We ran r2SCAN+rVV10 on one V atom on a free-standing 1H-WS<sub>2</sub> monolayer with an S tetravacancy, two adjacent sites vacant in both the top and bottom faces (where it lands) (remark: this method missed its lab check) and found that its distance from the sheet's mid-plane is 1.69 Å. We ran ωB97M-V/SMD//B3LYP-D4 with 12 explicit outer waters on [As(H<sub>2</sub>PO<sub>4</sub>)<sub>2</sub>(OH)] in water (trigonal pyramidal, singlet, ligand bound by 2 phosphoryl O, protonated at phosphoryl O ×4; ligand, in any protonation state: phosphate) and found that its total intrinsic atomic orbital charge on the outer waters is 0.25 e. When an In atom (bonded to 6 O; 3.98 Å from the defect) at an O vacancy with one H 3.5 Å away (charge -1; as H on metal; the missing O was bonded to 2 In and 1 Ga; the metals nearest to the vacant site are In at 1.7 Å, In at 1.8 Å, In at 2.1 Å, In at 3.0 Å and In at 3.6 Å) in In-Ga-Zn oxide (amorphous, 4:1:1 metal atomic ratio) is calculated with r²SCAN (remark: such values missed their lab check, which had only other elements; a learned potential made the glass; it may ionize in a larger cell; metals trap two of the electrons, and in HSE06 such forms are almost never as stable as charge +1), the quadrupole coupling C_Q of ¹¹⁵In is 166 MHz and the field-gradient asymmetry η is 0.85. We ran optB88-vdW//rev-vdW-DF2 on the reaction Ti(N(CH3)2)2Cl2* → Ti(N(CH3)2)2Cl* + Cl* on Si-terminated C54-TiSi2(111) precovered with 17.6 Ti per nm² (1.36 nm² cell) (remark: the same calculation in rev-vdW-DF2 missed its lab check on clean surfaces' barriers; the program warned about an electronic state) and found that its energy of the transition state relative to the gas-phase reactant is -4.48 eV and its energy of the transition state less that on the clean surface, both relative to the gas is -3.54 eV. We ran ωB97M-V/C-PCM//B3LYP-D4 with no outer waters and a literature proton hydration energy on the aqueous [WF<sub>5</sub>(H<sub>2</sub>O)]⁰/⁻ redox couple (remark: the same calculation in ωB97M-V/SMD missed its lab check) and found that its standard reduction potential vs SHE is 0.15 V. We ran r2SCAN+rVV10//rev-vdW-DF2 on the step CH<sub>2</sub>NC* → CH<sub>2</sub>* + CN* on the (001) surface of η2-CuAl (b < c < a) with Al/Cu termination (remark: the same calculation in rev-vdW-DF2 missed its lab check) and found that its activation barrier from the adsorbed reactant is 1.16 eV. We ran rev-vdW-DF2//r2SCAN+rVV10 on the reaction GaMe3 → GaMe2* + Me* (dissociative adsorption) on clean (-111) face of m-HfO<sub>2</sub> (1.31 nm² cell) (remark: not checked against measurements) and found that its adsorption energy before reaction (negative if bound) is -1.27 eV and its reaction energy (from the separated reactants to the product) is -0.97 eV. When an O atom (bonded to 2 Al at 1.77 to 1.79 Å and 1 In at 2.18 Å; 2.6 Å from the defect's centre; 2.2 Å into the amorphous Al2O3 from the interface) at an O vacancy (charge +2; 1.2 Å into the amorphous Al2O3 from the interface) in a stack of a-Al<sub>2</sub>O<sub>3</sub>-coated a-In<sub>3</sub>GaZn<sub>2</sub>O<sub>8</sub> is calculated with PBEsol ΔSCF on HSE06 geometries (remark: atoms' shifts narrowly missed their lab check; one small model of the interface; includes a wider rearrangement of the stack), the core-level O 1s binding-energy shift (relative to the mean line inside the amorphous Al2O3 without the defect) is -0.22 eV, the initial-state part of the O 1s shift (relative to the mean line inside the amorphous Al2O3 without the defect) is 0.24 eV and the final-state (screening) part of the O 1s shift (relative to the mean line inside the amorphous Al2O3 without the defect) is -0.46 eV.